{"compound": "isolated Co adatom on Mo(110) under 3% biaxial tensile strain", "method": "RPBE", "remark": "not checked against measurements; functionals disagree on its spin", "lowest-barrier direction's hop activation energy [eV]": 0.431}
{"compound": "single Ir adatom on clean Ge(100)-p(2×2) with buckled dimers", "method": "rev-vdW-DF2", "remark": "the same calculation in r2SCAN+rVV10 missed its lab check on barriers; the adatom is metastable, as it's lower once it enters or rearranges the surface; it may sink or react before it hops", "lowest-barrier direction's hop activation energy [eV]": 0.922, "adatom migration barrier for hopping in the second most favorable direction [eV]": 0.999}